Crystal & Case & Theory & Remark & Result \\
\hline
a-GaZnO (Ga:Zn = 1:2) & O atom (bonded to 2 Ga and 2 Zn; 3.99 Å from the defect) at interstitial H (charge +1; as a hydroxyl; nearest metals Zn at 2.4 Å, Zn at 2.5 Å, Ga at 2.6 Å, Zn at 2.7 Å and Ga at 3.4 Å) & HSE06 on r2SCAN geometries & such values missed their lab check; a learned potential made the glass; includes a lasting rearrangement of the glass & oxygen-17 quadrupolar coupling C_Q -2.89 MHz \\
amorphous multicomponent oxide with In, Ga and Zn cations in a mole ratio of 3:2:1 & O atom (bonded to 1 In, 1 Ga and 2 Zn; to 1 Ga and 2 Zn without the defect; 3.68 Å from the defect) at an O vacancy (charge 0; the missing O was bonded to 1 In, 1 Ga and 2 Zn; nearest metals Ga at 1.7 Å, Zn at 2.0 Å, In at 2.4 Å, Zn at 2.5 Å and Ga at 3.2 Å) & r2SCAN & such values missed their lab check; a learned potential made the glass & oxygen-17 quadrupolar coupling C_Q 3.59 MHz; electric-field-gradient (EFG) asymmetry η 0.75 \\